We ran RPBE ΔSCF on r2SCAN+rVV10 geometries on a surface Cu atom (bonded to 9 Cu, and to Br and Sn of the adsorbate; level with the adsorbate-free surface's top heavy atom; one of 2 alike) beside reacted SnBr4 (split into Br2Sn (on Cu) and 2 × Br (on Cu)) on bare Cu(111) (coverage 1.14 per nm²) (remark: its lab check passed, but had no case like this; other products may be lower) and found that its core-level Cu 2p3/2 binding energy (from the Fermi level, calibrated to one measured line) is 932.78 eV and its core-level Cu 2p3/2 binding-energy shift (relative to the substrate's own line) is -0.03 eV.